First-principles data

LAK with a full core hole on r2SCAN geometries predicts that an O atom (neighbours Zn at 2.04 Å (which has 4 O), In at 2.11 Å (5 O), In at 2.18 Å (6 O)) in amorphous In-Zn oxide (In:Zn = 2:1) (defect-free, quenched sample 4, 1 eV broadening, energy scale calibrated to ZnO's measured peak) (remark: such values missed their lab check; a learned potential made the glass) has a X-ray absorption onset E_onset at the O K edge (0.25 Mb criterion) of 530.90 eV, an E_centroid (O K-edge XAS, 528–548 eV) of 538.17 eV, a position of the 1st of 4 absorption peaks at the O K edge of 533.0 eV, an O K-edge XAS peak position (peak 2 of 4) of 536.4 eV, an O K-edge photoabsorption peak location (no. 3 of 4) of 538.8 eV and an O K-edge NEXAFS peak position (4th of 4) of 542.1 eV.
CCSD(T)//ωB97X-D3(BJ) predicts that the gas-phase ion-pair formation e⁻ + Mo(NtBu)Me → Mo(NtBu)⁺ + CH3⁻ + e⁻ (remark: not checked against measurements; some of this molecule's thresholds have a large triples correction) has a reaction threshold energy from thermochemistry at 0 K of 8.74 eV.
r2SCAN + T-matrix predicts that a B interstitial defect in Ge (defect charge of +1) (remark: not checked against measurements) has a lowest resonant phonon-scattering frequency, sharp or broad, from the scattering phase shifts of 2.7 THz.
r2SCAN ΔSCF on r2SCAN+rVV10 geometries gives a surface Ag atom (bonded to H and 9 Ag; level with the adsorbate-free surface's top heavy atom; one of 4 alike) beside the adsorbed product of the step H2 → H* + H* (H2 dissociates at a bond to H) on bare Ag(111) slab (surface concentration Γ = 0.87 nm⁻²) (remark: the product may have lower forms) an Ag 3d5/2 binding energy (referenced to the Fermi level, calibrated to one measured line) of 368.25 eV, a binding energy offset of the silver 3d5/2 photoemission peak from the substrate's own peak of -0.06 eV, an Ag 3d5/2 initial-state shift vs. the substrate line of -0.09 eV and a relaxation contribution to the Ag 3d5/2 chemical shift with respect to the substrate peak of 0.03 eV.
DFT-r2SCAN gives a Ga atom (bonded to 4 O; 2.93 Å from the defect) (the higher in coupling of 2 such) at an O vacancy holding one H (charge -1; as H on metal; the missing O was bonded to 2 Ga and 1 Zn; nearest metals Ga at 1.4 Å, Ga at 2.1 Å, Zn at 2.6 Å, Ga at 2.9 Å and Ga at 3.1 Å) in amorphous oxide with a metal composition of In:Ga:Zn = 1:2:1 (remark: such values missed their lab check; a learned potential made the glass; it may ionize in a larger cell; metals trap two of the electrons, and in HSE06 such forms are almost never as stable as charge +1; the sign means little, as η is near 1) a quadrupole interaction constant C_Q of the ⁷¹Ga nucleus of 11.4 MHz and an electric field gradient asymmetry parameter of 0.99.
HSE06 on r2SCAN geometries gives Co interstitial in a-Ta2O5 (total charge +2, EF halfway between the band edges, sample mean over cells with the metal at each cell's lowest-energy site) (remark: not checked against measurements; a learned potential made the glass) a solution energy relative to a free Co atom of -5.43 eV.
HSE06 on r2SCAN geometries gives an In atom (bonded to 6 O; 3.24 Å from the defect) at an O vacancy holding one H (charge +1; as H on metal; the missing O was bonded to 1 In and 2 Zn; nearest metals Zn at 1.8 Å, Zn at 1.9 Å, In at 2.0 Å, In at 3.2 Å and In at 3.7 Å) in amorphous indium zinc oxide with an atomic In:Zn ratio of 5:1 (remark: such values missed their lab check, which had only other elements; a learned potential made the glass) a ¹¹⁵In quadrupolar coupling constant C_Q of -227 MHz.
HSE06 on r2SCAN geometries predicts that a Zn atom (bonded to 4 O; 2.40 Å from the defect) at interstitial H (charge -1; as a hydroxyl; nearest metals Zn at 2.4 Å, Zn at 2.4 Å, Zn at 2.4 Å, Zn at 2.6 Å and Zn at 2.7 Å) in amorphous indium zinc oxide with an atomic In:Zn ratio of 1:5 (remark: such values missed their lab check; a learned potential made the glass; metals trap two of the electrons, and in HSE06 such forms are almost never as stable as charge +1; includes a lasting rearrangement of the glass; the sign means little, as η is near 1) has a ⁶⁷Zn NQCC (C_Q) of -23.6 MHz.